Computed values

r²SCAN predicts that a pair made of a C-for-O substitution and a N-for-O substitution in alpha-quartz SiO2 (P3_221, No. 154) (charge +1, C1 symmetry, local vibrational mode: the highest of 2, mainly a stretch of N-C) (remark: its lab check passed, but had no case like this) has a harmonic wavenumber shift Δν for ¹⁵N-for-¹⁴N substitution at the defect's nitrogen atom of -20.5 1/cm and a ¹²C→¹³C isotope shift of the harmonic frequency for the defect's C atom of -29.2 1/cm.
harmonic transition-state theory on RPBE//rev-vdW-DF2 predicts that the fragmentation of adsorbed CH3N(CH3)CH2CHN(CH3)CH3 into CH3N(CH3)CH2CH and N(CH3)2 adspecies on Si-terminated CoSi2(111) has a log10 of the forward rate coefficient in s⁻¹ at 200 °C of 8.9, a log10 of the forward rate coefficient in s⁻¹ at 300 °C of 9.8, a log10 of the forward rate coefficient in s⁻¹ at 400 °C of 10.4 and a 300 °C reverse rate constant per site at unit coverages, log10(k/s⁻¹) of -0.5.
r2SCAN+rVV10 gives the etch step (*Si)2SiF2 + HF(g) → (*Si)SiF3 + *SiH (HF breaking the Si-Si back bond; once the site has reacted with 1 F2) on Si0.5Ge0.5(100)-(2×1), with one F on each dimer atom (at the Si that starts bonded to F at 1.59, F at 1.59, Si at 2.33 and Si at 2.34 Å, whose 2.34 Å bond breaks, 1.22 nm² cell) (remark: its k-points omit Γ, so the gap may be too wide; one random arrangement of the alloy) a position of the slab's highest filled level prior to reaction, with the vacuum level set to zero of -7.05 eV and a slab LUMO energy vs. vacuum before the reaction step of -5.56 eV.
r2SCAN ΔSCF on r2SCAN+rVV10 geometries predicts that a Br atom (bonded to 3 Rh of the surface) of reacted HBr (split into Br (on Rh) and H (on Rh)) on clean Rh(111) surface (adsorbate coverage of 1.01 per nm²) (remark: other products may be lower) has a Br 3d5/2 core-level binding energy relative to EF (calibrated against one experimental peak) of 69.08 eV.
r2SCAN ΔSCF on r2SCAN+rVV10 geometries gives an N atom (in C6H18HfN3; bonded to 2 C and Hf; one of 2 alike) of the adsorbed product of the step N-H* + Hf(NMe2)4 → N-Hf(NMe2)3* + HNMe2 on amino-functionalized (001) facet of monoclinic-phase HfO2, carrying 3.8 NH2 bridges and 3.8 OH bridges per nm² (adsorbate coverage of 0.95 per nm²) (remark: its lab check passed, but had no case like this; the surface is metastable, as it has a lower form; the product may have lower forms) a N 1s BE (vs. E_vac of the adsorbate-free surface, one-point calibration to experiment) of 401.83 eV.
PBEsol on HSE06 geometries predicts that an Al interstitial in α-Al2O3 (R-3c, No. 167) (charge +2, spin 1/2, about C3 symmetry, nucleus: O with 4 Al at 1.83 to 2.01 Å, 2.29 Å from the atom with the most spin, mean of 3 alike) (remark: this charge is never the stable one) has a ¹⁷O isotropic hyperfine coupling constant of -176 MHz, a ¹⁷O anisotropic HFCC A_aniso (A∥ = A_iso + 2A_aniso) of -15.5 MHz, a ¹⁷O quadrupole coupling constant of -1.18 MHz and a net spin within the atom's Voronoi cell of 0.116 electrons.
r2SCAN+rVV10//rev-vdW-DF2 predicts that Al(CH3)2Cl adsorbed on the Ru(0001) surface (remark: the same calculation in rev-vdW-DF2 missed its lab check on binding energies; some starts fell apart, so it may be short-lived) has a harmonic ΔG_ads at 200 °C, 10 Pa of -0.96 eV, a harmonic ΔG_ads at 300 °C, 10 Pa of -0.68 eV and a harmonic ΔG_ads at 400 °C, 10 Pa of -0.40 eV.
rev-vdW-DF2 predicts that SiBr4 adsorbed on bare Ir(111) (coverage 0.98 per nm², intact) (remark: at best metastable, as a reacted form is lower in r2SCAN+rVV10) has a min. d(Si–Ir), adsorbate Si to surface Ir of 2.37 Å.
r2SCAN+rVV10 gives the reaction O-Zr(NMe2)3* + H2O → O-Zr(NMe2)2(OH)* + HNMe2 (co-reactant's ligand exchange; following O-H* + Zr(NMe2)4 → O-Zr(NMe2)3* + HNMe2; the grafted Zr is bonded to two O of the surface) on hydroxylated m-ZrO2(-111), OH_br density = 4.5 nm⁻² (br = bridging) (1.33 nm² supercell) (remark: this method missed its lab check on barriers; a higher saddle may lie on the way; the barrier may be largely the molecule's release from another site) a forward reaction barrier from the adsorbed state of 1.21 eV, an ETS − E(separated reactants) of -0.03 eV and an energy barrier of the reverse surface reaction, from adsorbed products of 0.94 eV.
LAK on r2SCAN geometries gives a Ga atom (bonded to 5 O; 3.77 Å from the defect) at interstitial H (charge -1; as a hydroxyl; nearest metals Ga at 2.0 Å, Ga at 2.5 Å, Ga at 2.5 Å, Ga at 3.1 Å and Ga at 3.7 Å) in amorphous Ga2O3 (remark: such values missed their lab check; a learned potential made the glass; metals trap two of the electrons, and in HSE06 such forms are almost never as stable as charge +1; the sign means little, as η is near 1) a C_Q(⁷¹Ga) of -17.9 MHz.
r2SCAN ΔSCF on r2SCAN+rVV10 geometries gives a C atom (bonded to 3 H and S) of intact adsorbed MeSH on bare Cu(111) (coverage 1.14 per nm²) (remark: not checked against measurements) a core-level C 1s binding-energy shift (relative to C bonded to 3 H and S in gaseous MeSH, after adding the adsorbate-free surface's work function) of -1.38 eV, an initial-state part of the C 1s shift (relative to C bonded to 3 H and S in gaseous MeSH, after adding the adsorbate-free surface's work function) of 1.25 eV and a final-state (screening) part of the C 1s shift (relative to C bonded to 3 H and S in gaseous MeSH, after adding the adsorbate-free surface's work function) of -2.63 eV.
r2SCAN+rVV10 predicts that the reaction Ru(dmbd)(CO)3 → RuC9H10O3(NH2)* (in which the surface's Si-N bond parts, with what it took from the surface in brackets; Ru(dmbd)(CO)3 = tricarbonyl(2,3-dimethylbutadiene)ruthenium) at a full inhibitor layer of acetic acid (bound by AcOH + NH2* → C2H3O2* + NH3; 4.3 per nm²), less one molecule per cell, on amorphous Si3N4 with 4.3 NH2 and 4.3 NH per nm² (1.16 nm² cell) (remark: not checked against measurements; its edge-sharing tetrahedra may be unusually reactive; one patch of a glass that a learned potential made; the slab has a lower form) has a reaction energy before product desorption, relative to the separated reactants of -0.67 eV.
r²SCAN predicts that an O atom (bonded to 3 Ga and 1 Zn at 1.85 to 2.18 Å) in amorphous InGaZnO4 cooled from the melt at 3 K/ps (quenched sample no. 8, free of defects) (remark: such values missed their lab check; a learned potential made the glass) has a ¹⁷O quadrupolar coupling constant C_Q of -2.40 MHz and a quadrupole asymmetry parameter η of 0.72.
scalar-relativistic r2SCAN predicts that an isolated pair of neutral Rh and Hf atoms (lowest electronic state found) has a highest occupied one-electron energy level at an internuclear separation of 0.35 Å of -3.97 eV, a highest occupied one-electron energy level at an internuclear separation of 0.4 Å of -2.51 eV, a highest occupied one-electron energy level at an internuclear separation of 0.45 Å of -3.25 eV, a highest occupied one-electron energy level at an internuclear separation of 0.5 Å of -3.35 eV, a highest occupied one-electron energy level at an internuclear separation of 0.6 Å of -3.25 eV and a highest occupied one-electron energy level at an internuclear separation of 0.7 Å of -3.70 eV.
scalar-relativistic MP2 predicts that an isolated pair of neutral Y and Xe atoms (lowest electronic state found, relative to the separate atoms) (remark: not checked against measurements) has a pair interaction energy at an interatomic distance of 0.4 Å of 5661.2 eV, a pair interaction energy at an interatomic distance of 0.45 Å of 4055.8 eV, a pair interaction energy at an interatomic distance of 0.5 Å of 3018.8 eV, a pair interaction energy at an interatomic distance of 0.6 Å of 1756.4 eV, a pair interaction energy at an interatomic distance of 0.7 Å of 1038.6 eV and a pair interaction energy at an interatomic distance of 0.8 Å of 631.9 eV.
r2SCAN+rVV10 gives the reaction In* + MoF6(g) → [1 Mo in In's place, with 3 F adsorbed]* + InF3(g) at a top In atom (originally bonded to 5 O) on bare bixbyite In2O3(111) surface (1.78 nm² supercell) (remark: not checked against measurements) a calculated reaction energy of the conversion reaction of -0.95 eV.
optB86b-vdW predicts that parallel two-layer InSe with the top layer sliding from BccB to CaaC over an AbbA bottom layer (biaxial strain of -4%, stacking sequence read from the bottom up, capital letters denote anions) (remark: the same calculation in r2SCAN+rVV10 missed its lab check; sensitive to the choice of valence shells) has a shear domain wall width (Frenkel-Kontorova model) of 3.81 nm.
HSE06 predicts that MoSi2-type Hf2Cu (I4/mmm) (r2SCAN structure) has a specific Sharvin conductance, (001) plane of 0.327 ×10¹⁵ S/m², a specific Sharvin conductance, (100) plane of 0.459 ×10¹⁵ S/m², a specific Sharvin conductance, (110) plane of 0.446 ×10¹⁵ S/m², a specific Sharvin conductance, (101) plane of 0.448 ×10¹⁵ S/m² and a specific Sharvin conductance, (111) plane of 0.444 ×10¹⁵ S/m².
rev-vdW-DF2 on r2SCAN+rVV10 geometries predicts that one Na atom on free-standing monolayer 1T-HfS2 with one S vacancy in the upper face (remark: the same calculation in r2SCAN+rVV10 missed its lab check) has a transition-state energy relative to the isolated atom, for passage through the sheet of 1.28 eV and a relative energy of the pass-through transition state (zero: adatom on pristine sheet) of 3.55 eV.
r2SCAN+rVV10 predicts that wz-Al0.83Sc0.17N with a cation-site Gd concentration of 8.33% (no applied stress, one SQS realization with cell contents Al36Sc8Gd4N48) (remark: this method missed its lab check) has an electromechanical coupling factor kt² of 13.7 %.
TASK predicts that an O vacancy near the interface of SiO2 on the polar faces of GaN (4.4 Å into the amorphous SiO2 from interface 1, the Ga face, (0001), of GaN against SiO2, at a site bonded to 2 Si) (remark: one site in one model; shallow levels aren't counted; the defect moves or rebonds away from this site) has an equilibrium defect charge state across the full band gap of GaN of 2 e.
harmonic transition-state theory on rev-vdW-DF2 gives the reaction Mo(N(CH3)2)2(NH3)* → Mo(HN(CH3)2)(N(CH3)2)(NH2)* on Mo/N-terminated β-Mo2N(001) (remark: this method missed its lab check on barriers; close to its periodic image, so may depend on the cell's size; further bonds break past the saddle) a log10 of the forward rate coefficient in s⁻¹ at 200 °C of 0.5, a log10 of the forward rate coefficient in s⁻¹ at 300 °C of 2.6, a log10 of the forward rate coefficient in s⁻¹ at 400 °C of 4.1 and a log₁₀ of the backward rate constant kb (s⁻¹) at 300 °C of 2.7.
detailed balance with unit sticking on rev-vdW-DF2 predicts that SiCl3N(C(CH3)(NCH3))(CH3) adsorbed on Si-terminated MnP-type RhSi(011) (axes b < a < c) (remark: this method missed its lab check on binding energies; a lower, chelated state may have been missed) has a log10 of the rate constant for desorption in s⁻¹ at 200 °C of 6.6, a log10 of the rate constant for desorption in s⁻¹ at 300 °C of 8.8 and a log10 of the rate constant for desorption in s⁻¹ at 400 °C of 10.4.
scalar-relativistic LDA gives the chlorine–rhenium neutral-atom pair in isolation (lowest electronic state found, relative to the separated-atom limit) (remark: not checked against measurements; lacks spin-orbit coupling, which matters here) a pair interaction energy at an interatomic distance of 1.6 Å of 3.725 eV, a pair interaction energy at an interatomic distance of 1.8 Å of -2.056 eV and a pair interaction energy at an interatomic distance of 2 Å of -3.977 eV.
B2GP-PLYP-D3(BJ)//ωB97X-D3(BJ) gives gaseous MoCl(NCMe)2 (name: bis(acetonitrile)chloromolybdenum) (remark: not checked against measurements) an IP_vert of 6.14 eV, an ionization energy (adiabatic) of 5.02 eV, an AEA with rearrangement upon electron attachment of 2.07 eV and a vertical detachment energy of the rearranged negative ion of 2.11 eV.
HSE06 gives the N-for-O substitution in amorphous In-Zn oxide with 2 In to every 1 Zn (mean over 4 sites with 4 In around the replaced O) (remark: a learned potential made the glass; not checked against measurements, and a related check on crystals missed) a (1-/1+) level relative to the valence band maximum of 1.86 eV.
scalar-relativistic CCSD(T) gives the scandium–zirconium neutral-atom pair in isolation (lowest state found, head-on (180° c.m. scattering), c.m. energies) (remark: not checked against measurements) a distance of closest approach at 1000 eV of 0.569 Å.
HSE06 gives a La-for-Mo substitution in 3R-MoS2 (R3m, No. 160) (remark: a charge may not be stable; not checked against measurements) a minimum stable charge q_min of -3 e.
CCSD(T)//ωB97X-D3(BJ) predicts that dissociative electron ionisation of an isolated CH2FO molecule into HCHO⁺, atomic fluorine and 2 outgoing electrons (parent molecule: fluoromethoxy radical) (remark: not checked against measurements) has a thermochemical threshold at 0 K of 12.59 eV.
HSE06 on r2SCAN geometries gives boron-doped germanium (Fd-3m) with a substitutional dopant concentration of 8.1×10²⁰ cm⁻³ (1.85 at.%) (neutral dopants in a periodic supercell, undoped r2SCAN lattice parameters, without SOC, CBM taken at L) (remark: this method missed its lab check; the band edge that is followed isn't the host's outermost in this method) a calculated bandgap shift of the undoped host with the same number of holes and a uniform compensating background of -0.022 eV.
RPBE//rev-vdW-DF2 predicts that the reaction Ru(EtCp)2* + H* → Ru(EtCp)* + EtCpH* on Ru/Si-terminated CsCl-type RuSi(110) (EtCpH: 1-ethylcyclopentadiene) (remark: the path may rise further; only an estimate, as no saddle converged) has an Ea relative to separately adsorbed reactants of 0.36 eV.
r2SCAN+rVV10//PBE0-D3(BJ) gives the gas-phase reaction Al(N(CH3)2)2Cl → Al(N(CH3)2)2 + Cl (remark: not checked against measurements) an enthalpy change for the reaction at 298 K of 498.9 kJ mol⁻¹.